DFT results

The sodium–magnesium complex (Na(Cu)–Mg(Cu)) in Cu2O [Pn-3m] (charge +1, atom: Cu with 2 O at 1.98 to 1.99 Å, 1 Cu at 2.37 Å and 1 Na at 2.57 Å, 2.6 Å from the defect) was studied in HSE06 ΔSCF on r2SCAN geometries (remark: such values missed their lab check, which had only other elements), where its core-level Cu 2p binding-energy shift (relative to the perfect crystal) equals 0.33 eV.
The copper–strontium complex (Cu(i)–Sr(Hf)) in monoclinic HfO2 (charge -1, atom: Cu with 5 O at 1.95 to 2.53 Å and 3 Hf at 2.49 to 2.78 Å, part of the defect) was studied in HSE06 ΔSCF on r2SCAN geometries (remark: such values missed their lab check, which had only other elements), where its core-level Cu 2p binding-energy shift (relative to Cu on Hf's site at charge -3) equals 2.65 eV.
The tellurium–copper complex (Te(As)–Cu(Ga)) in AsGa (charge -1, atom: Cu with 3 As at 2.34 Å and 1 Te at 2.56 Å, part of the defect) was studied in r2SCAN ΔSCF (remark: such values missed their lab check, which had only other elements; one k-point can split like atoms by about 0.3 eV), where its core-level Cu 2p binding-energy shift (relative to Cu on Ga's site at charge -2) equals 0.39 eV, its initial-state part of the Cu 2p shift (relative to Cu on Ga's site at charge -2) equals 0.30 eV and its final-state (screening) part of the Cu 2p shift (relative to Cu on Ga's site at charge -2) equals 0.09 eV.